Task: estimate the r2SCAN result for Gd8Si8O27 (space group No. 1) (remark: the magnetic order is undecided).
Answer: net magnetic moment 0.00 μB/atom

Q: What does r2SCAN give for half-Heusler HfPtPb?
A: The net magnetic moment is 0.00 μB/atom.

Q: What does r2SCAN give for CsRb2Sc2AlF12 (space group P-1)?
A: The net magnetic moment is 0.00 μB/atom.

Task: estimate the r2SCAN+rVV10 result for Sr3TiN3H (space group Cmcm).
Answer: net magnetic moment 0.00 μB/atom

Task: estimate the r2SCAN result for MnFeCo2Si6 (space group Immm).
Answer: net magnetic moment 0.00 μB/atom

Task: estimate the r2SCAN result for GaSbO4 (space group No. 18).
Answer: net magnetic moment 0.00 μB/atom

Task: estimate the HSE06+D3 result for Pt2P8IF23 (space group Cm).
Answer: net magnetic moment 0.00 μB/atom

Q: What does r2SCAN give for Mg3Zr4N7 (space group No. 12)?
A: The net magnetic moment is 0.00 μB/atom.

Task: estimate the r2SCAN result for Sr3LaTi4O12 (space group No. 204).
Answer: net magnetic moment 0.00 μB/atom

Task: estimate the r2SCAN+rVV10 result for OsNb3Mo2Te8 (space group No. 1).
Answer: net magnetic moment 0.00 μB/atom

Task: estimate the r2SCAN result for ThCo3Si2 (space group P6/mmm) (remark: the magnetic order is undecided).
Answer: net magnetic moment 0.00 μB/atom

Q: What does r2SCAN give for A15 Ta3Sb?
A: The net magnetic moment is 0.00 μB/atom.

Q: What does r2SCAN give for Hf14Ge3N12 (space group No. 187)?
A: The net magnetic moment is 0.00 μB/atom.

Q: What does r2SCAN+rVV10 give for Ag2CdSi2P4 (space group No. 82)?
A: The net magnetic moment is 0.00 μB/atom.

Q: What does r2SCAN+rVV10 give for SrCa2GeI2 (space group Fddd)?
A: The net magnetic moment is 0.00 μB/atom.

Task: estimate the HSE06 result for Cu2SiSe3 (space group No. 1).
Answer: net magnetic moment 0.00 μB/atom

Q: What does r2SCAN give for Li2Pd5H3 (space group No. 139)?
A: The net magnetic moment is 0.00 μB/atom.

Q: What does HSE06 give for Ba2AlTaO6 (space group No. 164)?
A: The net magnetic moment is 0.00 μB/atom.

Task: estimate the r2SCAN+rVV10 result for CdSb2O6 (space group P42/mnm).
Answer: net magnetic moment 0.00 μB/atom

Task: estimate the r2SCAN+rVV10 result for BiSnNb2S4 (space group P21/c) (remark: the magnetic order is undecided).
Answer: net magnetic moment 0.04 μB/atom

Q: What does r2SCAN give for Ag3Si4H4I3 (space group No. 2)?
A: The net magnetic moment is 0.00 μB/atom.

Task: estimate the r2SCAN result for Hf3Re2In (space group No. 123).
Answer: net magnetic moment 0.00 μB/atom

Q: What does r2SCAN+rVV10 give for BaAc5Te8 (space group No. 82)?
A: The net magnetic moment is 0.00 μB/atom.

Q: What does r2SCAN+rVV10 give for BiIn2O3F3 (space group No. 18)?
A: The net magnetic moment is 0.00 μB/atom.